monoclinic In2Te2Se [Cc], temperature: 600, bands: hse06, carriers: electrons, doping: 19 by AMSET without the carriers' screening of phonons (r²SCAN's bands fitted to HSE06's, with spin-orbit coupling) → mobility of electrons at 600 K by AMSET 115 cm²/(V s), mobility of electrons at 600 K by AMSET along the second-best axis 105 cm²/(V s), share of polar phonons in the pure crystal's scattering of electrons at 600 K 96 %, rate at which polar phonons scatter electrons in the pure crystal at 600 K 78.4 per ps, mobility with 10¹⁹ electrons per cm³ at 600 K by AMSET 85 cm²/(V s), conductivity with 10¹⁹ electrons per cm³ at 600 K by AMSET 136 S/cm
rhombohedral Li2Sn2Se3 [R-3m], temperature: 600, bands: hse06, carriers: electrons, doping: 19 by AMSET without the carriers' screening of phonons (r²SCAN's bands fitted to HSE06's, with spin-orbit coupling) → mobility of electrons at 600 K by AMSET 36 cm²/(V s), mobility of electrons at 600 K by AMSET along the second-best axis 46 cm²/(V s), share of polar phonons in the pure crystal's scattering of electrons at 600 K 98 %, rate at which polar phonons scatter electrons in the pure crystal at 600 K 182.9 per ps, mobility with 10¹⁹ electrons per cm³ at 600 K by AMSET 32 cm²/(V s), conductivity with 10¹⁹ electrons per cm³ at 600 K by AMSET 51 S/cm
orthorhombic Cd3SeS2 [Fdd2] by AMSET without the carriers' screening of phonons (r²SCAN's bands fitted to HSE06's, with spin-orbit coupling) → mobility of electrons at 600 K by AMSET 102 cm²/(V s), peak power factor with electrons at 600 K by AMSET 3.6 μW/(cm K²), Seebeck coefficient with 10¹⁹ electrons per cm³ at 600 K by AMSET -165 μV/K, peak figure of merit with electrons at 600 K for an assumed lattice 0.18, mobility of electrons at 600 K by AMSET along the second-best axis 99 cm²/(V s), rate at which polar phonons scatter electrons in the pure crystal at 600 K 97.9 per ps
hexagonal Zn2InGaO5 [P6_3/mmc] by AMSET without the carriers' screening of phonons (r²SCAN's bands fitted to HSE06's, with spin-orbit coupling) → mobility of electrons at 600 K by AMSET 42 cm²/(V s), peak power factor with electrons at 600 K by AMSET 2.5 μW/(cm K²), Seebeck coefficient with 10¹⁹ electrons per cm³ at 600 K by AMSET -196 μV/K, peak figure of merit with electrons at 600 K for an assumed lattice 0.12, mobility of electrons at 600 K by AMSET along the second-best axis 42 cm²/(V s), rate at which polar phonons scatter electrons in the pure crystal at 600 K 152.8 per ps
orthorhombic Sr3P4 [Fdd2] by AMSET without the carriers' screening of phonons (r²SCAN's bands fitted to HSE06's, with spin-orbit coupling) → mobility of electrons at 600 K by AMSET 10 cm²/(V s), peak power factor with electrons at 600 K by AMSET 11.0 μW/(cm K²), Seebeck coefficient with 10¹⁹ electrons per cm³ at 600 K by AMSET -443 μV/K, peak figure of merit with electrons at 600 K for an assumed lattice 0.49, mobility of electrons at 600 K by AMSET along the second-best axis 10 cm²/(V s), rate at which polar phonons scatter electrons in the pure crystal at 600 K 208.3 per ps
monoclinic Na2GeS3 [P2_1/c] by AMSET without the carriers' screening of phonons (r²SCAN's bands fitted to HSE06's, with spin-orbit coupling) → mobility of electrons at 600 K by AMSET 4 cm²/(V s), peak power factor with electrons at 600 K by AMSET 1.5 μW/(cm K²), Seebeck coefficient with 10¹⁹ electrons per cm³ at 600 K by AMSET -351 μV/K, peak figure of merit with electrons at 600 K for an assumed lattice 0.09, mobility of electrons at 600 K by AMSET along the second-best axis 5 cm²/(V s), rate at which polar phonons scatter electrons in the pure crystal at 600 K 442.0 per ps
tetragonal Ag2MgSiSe4 [I-4], temperature: 600, bands: hse06, carriers: electrons, doping: 19 by AMSET without the carriers' screening of phonons (r²SCAN's bands fitted to HSE06's, with spin-orbit coupling) → mobility of electrons at 600 K by AMSET 93 cm²/(V s), mobility of electrons at 600 K by AMSET along the second-best axis 91 cm²/(V s), share of polar phonons in the pure crystal's scattering of electrons at 600 K 93 %, rate at which polar phonons scatter electrons in the pure crystal at 600 K 89.2 per ps, mobility with 10¹⁹ electrons per cm³ at 600 K by AMSET 73 cm²/(V s), conductivity with 10¹⁹ electrons per cm³ at 600 K by AMSET 117 S/cm
tetragonal ordered Mg0.5Hg0.5S [P-4m2] by AMSET without the carriers' screening of phonons (r²SCAN's bands fitted to HSE06's, with spin-orbit coupling) → mobility of electrons at 600 K by AMSET 42 cm²/(V s), peak power factor with electrons at 600 K by AMSET 2.4 μW/(cm K²), Seebeck coefficient with 10¹⁹ electrons per cm³ at 600 K by AMSET -192 μV/K, peak figure of merit with electrons at 600 K for an assumed lattice 0.13, mobility of electrons at 600 K by AMSET along the second-best axis 44 cm²/(V s), rate at which polar phonons scatter electrons in the pure crystal at 600 K 189.6 per ps
orthorhombic RbF·H2O [Pnma] by AMSET without the carriers' screening of phonons (r²SCAN's bands fitted to HSE06's, with spin-orbit coupling) → mobility of electrons at 600 K by AMSET 4 cm²/(V s), peak power factor with electrons at 600 K by AMSET 0.9 μW/(cm K²), Seebeck coefficient with 10¹⁹ electrons per cm³ at 600 K by AMSET -299 μV/K, peak figure of merit with electrons at 600 K for an assumed lattice 0.05, mobility of electrons at 600 K by AMSET along the second-best axis 3 cm²/(V s), rate at which polar phonons scatter electrons in the pure crystal at 600 K 925.5 per ps
trigonal BaMg2P2 [P-3m1] by AMSET without the carriers' screening of phonons (r²SCAN's bands fitted to HSE06's, with spin-orbit coupling) → mobility of electrons at 600 K by AMSET 22 cm²/(V s), peak power factor with electrons at 600 K by AMSET 16.0 μW/(cm K²), Seebeck coefficient with 10¹⁹ electrons per cm³ at 600 K by AMSET -404 μV/K, peak figure of merit with electrons at 600 K for an assumed lattice 0.61, mobility of electrons at 600 K by AMSET along the second-best axis 30 cm²/(V s), rate at which polar phonons scatter electrons in the pure crystal at 600 K 176.5 per ps
monoclinic OsSbTe [P2_1/c] by AMSET without the carriers' screening of phonons (r²SCAN's bands fitted to HSE06's, with spin-orbit coupling) → mobility of electrons at 600 K by AMSET 8 cm²/(V s), peak power factor with electrons at 600 K by AMSET 23.3 μW/(cm K²), Seebeck coefficient with 10¹⁹ electrons per cm³ at 600 K by AMSET -529 μV/K, peak figure of merit with electrons at 600 K for an assumed lattice 0.86, mobility of electrons at 600 K by AMSET along the second-best axis 8 cm²/(V s), rate at which polar phonons scatter electrons in the pure crystal at 600 K 97.1 per ps
monoclinic Cd3O2S [Cc] by AMSET without the carriers' screening of phonons (r²SCAN's bands fitted to HSE06's, with spin-orbit coupling) → mobility of electrons at 600 K by AMSET 114 cm²/(V s), peak power factor with electrons at 600 K by AMSET 3.7 μW/(cm K²), Seebeck coefficient with 10¹⁹ electrons per cm³ at 600 K by AMSET -163 μV/K, peak figure of merit with electrons at 600 K for an assumed lattice 0.19, mobility of electrons at 600 K by AMSET along the second-best axis 114 cm²/(V s), rate at which polar phonons scatter electrons in the pure crystal at 600 K 78.4 per ps
HgCd3Se4 [P-43m] by AMSET without the carriers' screening of phonons (r²SCAN's bands fitted to HSE06's, with spin-orbit coupling) → mobility of electrons at 600 K by AMSET 191 cm²/(V s), peak power factor with electrons at 600 K by AMSET 3.2 μW/(cm K²), Seebeck coefficient with 10¹⁹ electrons per cm³ at 600 K by AMSET -117 μV/K, peak figure of merit with electrons at 600 K for an assumed lattice 0.16, mobility of electrons at 600 K by AMSET along the second-best axis 191 cm²/(V s), rate at which polar phonons scatter electrons in the pure crystal at 600 K 87.3 per ps
tetragonal CuMg2InSe4 [I-42m], temperature: 600, bands: hse06, carriers: electrons, doping: 19 by AMSET without the carriers' screening of phonons (r²SCAN's bands fitted to HSE06's, with spin-orbit coupling) → mobility of electrons at 600 K by AMSET 125 cm²/(V s), mobility of electrons at 600 K by AMSET along the second-best axis 129 cm²/(V s), share of polar phonons in the pure crystal's scattering of electrons at 600 K 96 %, rate at which polar phonons scatter electrons in the pure crystal at 600 K 70.4 per ps, mobility with 10¹⁹ electrons per cm³ at 600 K by AMSET 90 cm²/(V s), conductivity with 10¹⁹ electrons per cm³ at 600 K by AMSET 144 S/cm
tetragonal Hg2CdZnS4 [I-42m] by AMSET without the carriers' screening of phonons (r²SCAN's bands fitted to HSE06's, with spin-orbit coupling) → mobility of electrons at 600 K by AMSET 88 cm²/(V s), peak power factor with electrons at 600 K by AMSET 2.8 μW/(cm K²), Seebeck coefficient with 10¹⁹ electrons per cm³ at 600 K by AMSET -153 μV/K, peak figure of merit with electrons at 600 K for an assumed lattice 0.15, mobility of electrons at 600 K by AMSET along the second-best axis 87 cm²/(V s), rate at which polar phonons scatter electrons in the pure crystal at 600 K 125.2 per ps
monoclinic Ag2HgGeSe2S2 [C2] by AMSET without the carriers' screening of phonons (r²SCAN's bands fitted to HSE06's, with spin-orbit coupling) → mobility of electrons at 600 K by AMSET 129 cm²/(V s), peak power factor with electrons at 600 K by AMSET 3.8 μW/(cm K²), Seebeck coefficient with 10¹⁹ electrons per cm³ at 600 K by AMSET -148 μV/K, peak figure of merit with electrons at 600 K for an assumed lattice 0.19, mobility of electrons at 600 K by AMSET along the second-best axis 134 cm²/(V s), rate at which polar phonons scatter electrons in the pure crystal at 600 K 89.8 per ps
orthorhombic Hg2ZnTe2S [Cmc2_1] by AMSET without the carriers' screening of phonons (r²SCAN's bands fitted to HSE06's, with spin-orbit coupling) → mobility of electrons at 600 K by AMSET 349 cm²/(V s), peak power factor with electrons at 600 K by AMSET 4.3 μW/(cm K²), Seebeck coefficient with 10¹⁹ electrons per cm³ at 600 K by AMSET -102 μV/K, peak figure of merit with electrons at 600 K for an assumed lattice 0.21, mobility of electrons at 600 K by AMSET along the second-best axis 328 cm²/(V s), rate at which polar phonons scatter electrons in the pure crystal at 600 K 57.4 per ps
monoclinic BiInS3 [P2_1/m], temperature: 600, bands: hse06, carriers: electrons, doping: 19 by AMSET without the carriers' screening of phonons (r²SCAN's bands fitted to HSE06's, without spin-orbit coupling) → mobility of electrons at 600 K by AMSET 24 cm²/(V s), mobility of electrons at 600 K by AMSET along the second-best axis 17 cm²/(V s), share of polar phonons in the pure crystal's scattering of electrons at 600 K 97 %, rate at which polar phonons scatter electrons in the pure crystal at 600 K 190.0 per ps, mobility with 10¹⁹ electrons per cm³ at 600 K by AMSET 22 cm²/(V s), conductivity with 10¹⁹ electrons per cm³ at 600 K by AMSET 35 S/cm
orthorhombic Ag2GeS3 [Cmc2_1] by AMSET without the carriers' screening of phonons (r²SCAN's bands fitted to HSE06's, with spin-orbit coupling) → mobility of electrons at 600 K by AMSET 81 cm²/(V s), peak power factor with electrons at 600 K by AMSET 4.2 μW/(cm K²), Seebeck coefficient with 10¹⁹ electrons per cm³ at 600 K by AMSET -198 μV/K, peak figure of merit with electrons at 600 K for an assumed lattice 0.21, mobility of electrons at 600 K by AMSET along the second-best axis 75 cm²/(V s), rate at which polar phonons scatter electrons in the pure crystal at 600 K 83.5 per ps
GeSiO4 [P3121], temperature: 600, bands: hse06, carriers: electrons, doping: 19 by AMSET without the carriers' screening of phonons (r²SCAN's bands fitted to HSE06's, with spin-orbit coupling) → mobility of electrons at 600 K by AMSET 17 cm²/(V s), mobility of electrons at 600 K by AMSET along the second-best axis 17 cm²/(V s), share of polar phonons in the pure crystal's scattering of electrons at 600 K 96 %, rate at which polar phonons scatter electrons in the pure crystal at 600 K 200.9 per ps, mobility with 10¹⁹ electrons per cm³ at 600 K by AMSET 12 cm²/(V s), conductivity with 10¹⁹ electrons per cm³ at 600 K by AMSET 19 S/cm
beta-indium monoselenide [P6_3/mmc] by AMSET without the carriers' screening of phonons (r²SCAN's bands fitted to HSE06's, with spin-orbit coupling) → mobility of electrons at 600 K by AMSET 227 cm²/(V s), peak power factor with electrons at 600 K by AMSET 5.4 μW/(cm K²), Seebeck coefficient with 10¹⁹ electrons per cm³ at 600 K by AMSET -147 μV/K, peak figure of merit with electrons at 600 K for an assumed lattice 0.27, mobility of electrons at 600 K by AMSET along the second-best axis 193 cm²/(V s), rate at which polar phonons scatter electrons in the pure crystal at 600 K 54.5 per ps
MgZn4Se5 [P3m1] by AMSET without the carriers' screening of phonons (r²SCAN's bands fitted to HSE06's, with spin-orbit coupling) → mobility of electrons at 600 K by AMSET 114 cm²/(V s), peak power factor with electrons at 600 K by AMSET 2.9 μW/(cm K²), Seebeck coefficient with 10¹⁹ electrons per cm³ at 600 K by AMSET -151 μV/K, peak figure of merit with electrons at 600 K for an assumed lattice 0.15, mobility of electrons at 600 K by AMSET along the second-best axis 121 cm²/(V s), rate at which polar phonons scatter electrons in the pure crystal at 600 K 88.7 per ps
monoclinic RuAsTe [P2_1/c] by AMSET without the carriers' screening of phonons (r²SCAN's bands fitted to HSE06's, with spin-orbit coupling) → mobility of electrons at 600 K by AMSET 29 cm²/(V s), peak power factor with electrons at 600 K by AMSET 33.6 μW/(cm K²), Seebeck coefficient with 10¹⁹ electrons per cm³ at 600 K by AMSET -454 μV/K, peak figure of merit with electrons at 600 K for an assumed lattice 1.10, mobility of electrons at 600 K by AMSET along the second-best axis 34 cm²/(V s), rate at which polar phonons scatter electrons in the pure crystal at 600 K 56.3 per ps
trigonal CaIr2P2 [P3_221], temperature: 600, carriers: electrons, doping: 19 by AMSET, without screening, in r²SCAN with spin-orbit coupling → mobility of electrons at 600 K by AMSET 27 cm²/(V s), Seebeck coefficient with 10¹⁹ electrons per cm³ at 600 K by AMSET -231 μV/K, peak power factor with electrons at 600 K by AMSET 72.3 μW/(cm K²)
tetragonal Cu2MgSiTe4 [I-42m] by AMSET without the carriers' screening of phonons (r²SCAN's bands fitted to HSE06's, with spin-orbit coupling) → mobility of electrons at 600 K by AMSET 87 cm²/(V s), Seebeck coefficient with 10¹⁹ electrons per cm³ at 600 K by AMSET -323 μV/K, mobility of electrons at 600 K by AMSET along the second-best axis 97 cm²/(V s), rate at which polar phonons scatter electrons in the pure crystal at 600 K 38.0 per ps, share of polar phonons in the pure crystal's scattering of electrons at 600 K 83 %, conductivity with 10¹⁹ electrons per cm³ at 600 K by AMSET 91 S/cm
AgGaGe2Se6 [Cc] by AMSET without the carriers' screening of phonons (r²SCAN's bands fitted to HSE06's, with spin-orbit coupling) → mobility of electrons at 600 K by AMSET 6 cm²/(V s), peak power factor with electrons at 600 K by AMSET 6.8 μW/(cm K²), Seebeck coefficient with 10¹⁹ electrons per cm³ at 600 K by AMSET -453 μV/K, peak figure of merit with electrons at 600 K for an assumed lattice 0.35, mobility of electrons at 600 K by AMSET along the second-best axis 5 cm²/(V s), rate at which polar phonons scatter electrons in the pure crystal at 600 K 253.3 per ps
tetragonal CuAl3As2Se2 [P-4m2] by AMSET without the carriers' screening of phonons (r²SCAN's bands fitted to HSE06's, with spin-orbit coupling) → mobility of electrons at 600 K by AMSET 64 cm²/(V s), peak power factor with electrons at 600 K by AMSET 24.8 μW/(cm K²), Seebeck coefficient with 10¹⁹ electrons per cm³ at 600 K by AMSET -383 μV/K, peak figure of merit with electrons at 600 K for an assumed lattice 0.88, mobility of electrons at 600 K by AMSET along the second-best axis 84 cm²/(V s), rate at which polar phonons scatter electrons in the pure crystal at 600 K 59.5 per ps
monoclinic Ag2Ga2SeS3 [C2] by AMSET without the carriers' screening of phonons (r²SCAN's bands fitted to HSE06's, with spin-orbit coupling) → mobility of electrons at 600 K by AMSET 106 cm²/(V s), peak power factor with electrons at 600 K by AMSET 4.5 μW/(cm K²), Seebeck coefficient with 10¹⁹ electrons per cm³ at 600 K by AMSET -182 μV/K, peak figure of merit with electrons at 600 K for an assumed lattice 0.22, mobility of electrons at 600 K by AMSET along the second-best axis 104 cm²/(V s), rate at which polar phonons scatter electrons in the pure crystal at 600 K 76.8 per ps
trigonal BiPdSbO6 [P312] by AMSET without the carriers' screening of phonons (r²SCAN's bands fitted to HSE06's, with spin-orbit coupling) → mobility of electrons at 600 K by AMSET 14 cm²/(V s), peak power factor with electrons at 600 K by AMSET 2.6 μW/(cm K²), Seebeck coefficient with 10¹⁹ electrons per cm³ at 600 K by AMSET -280 μV/K, peak figure of merit with electrons at 600 K for an assumed lattice 0.13, mobility of electrons at 600 K by AMSET along the second-best axis 14 cm²/(V s), rate at which polar phonons scatter electrons in the pure crystal at 600 K 241.5 per ps
As2OS2 [P-1] by AMSET without the carriers' screening of phonons (r²SCAN's bands fitted to HSE06's, with spin-orbit coupling) → mobility of electrons at 600 K by AMSET 8 cm²/(V s), peak power factor with electrons at 600 K by AMSET 5.8 μW/(cm K²), Seebeck coefficient with 10¹⁹ electrons per cm³ at 600 K by AMSET -415 μV/K, peak figure of merit with electrons at 600 K for an assumed lattice 0.29, mobility of electrons at 600 K by AMSET along the second-best axis 2 cm²/(V s), rate at which polar phonons scatter electrons in the pure crystal at 600 K 332.7 per ps
hexagonal CaIn2P2 [P6_3/mmc] by AMSET without the carriers' screening of phonons (r²SCAN's bands fitted to HSE06's, with spin-orbit coupling) → mobility of electrons at 600 K by AMSET 72 cm²/(V s), peak power factor with electrons at 600 K by AMSET 35.2 μW/(cm K²), Seebeck coefficient with 10¹⁹ electrons per cm³ at 600 K by AMSET -331 μV/K, peak figure of merit with electrons at 600 K for an assumed lattice 0.72, mobility of electrons at 600 K by AMSET along the second-best axis 65 cm²/(V s), rate at which polar phonons scatter electrons in the pure crystal at 600 K 71.0 per ps
triclinic ZnIn3AsSe4 [P1] by AMSET without the carriers' screening of phonons (r²SCAN's bands fitted to HSE06's, with spin-orbit coupling) → mobility of electrons at 600 K by AMSET 166 cm²/(V s), peak power factor with electrons at 600 K by AMSET 4.8 μW/(cm K²), Seebeck coefficient with 10¹⁹ electrons per cm³ at 600 K by AMSET -154 μV/K, peak figure of merit with electrons at 600 K for an assumed lattice 0.24, mobility of electrons at 600 K by AMSET along the second-best axis 163 cm²/(V s), rate at which polar phonons scatter electrons in the pure crystal at 600 K 68.9 per ps